{"compound": "calcium aluminum phosphide Ca3Al2P4", "space_group": "Pnnm, No. 58", "method": "DFT (r2SCAN)", "electron polaron coupling constant α": 0.836, "binding energy of the electron polaron [meV]": 33, "electron-polaron mass m_pol [m_0]": 0.43, "dimensionless Fröhlich hole–phonon coupling constant": 0.975, "hole polaron binding energy [meV]": 38, "m* (hole polaron) [m_0]": 0.61}
{"compound": "15R-silicon carbide", "method": "DFT (r2SCAN)", "electron polaron coupling constant α": 0.334, "binding energy of the electron polaron [meV]": 41, "electron-polaron mass m_pol [m_0]": 0.39, "dimensionless Fröhlich hole–phonon coupling constant": 0.590, "hole polaron binding energy [meV]": 72, "m* (hole polaron) [m_0]": 1.3}